Formula  Space group  Theory  Real permittivity ε′ at 633 nm  Imaginary relative permittivity (2nk) at 633 nm
Sc8Ag2Zn  C2/m  r2SCAN meta-GGA  -1.9  15
MgIn8Sn2  P4/mmm  r2SCAN meta-GGA  -39  22
AgCu2TiS4  I-42m  r2SCAN meta-GGA  11  7.0
Ti2WGa  P4/mmm  r2SCAN meta-GGA  6.1  25
Sc4IrGa12  Im-3m  r2SCAN meta-GGA  -4.0  21
CaGa2Al  Cmcm  r2SCAN meta-GGA  0.59  25
LaAg2Ga2  P4/nmm  r2SCAN meta-GGA  -9.0  14
LaYCu  I4mm  r2SCAN meta-GGA  -6.1  15
YPt2Ge  Cmcm  r2SCAN meta-GGA  8.3  18
Ni3SiP  Pmc21  r2SCAN meta-GGA  -0.81  24
Y5Pd4Al  P4/mmm  r2SCAN meta-GGA  -2.6  12
Y2NbIr4Ga3  P-4m2  r2SCAN meta-GGA  5.5  18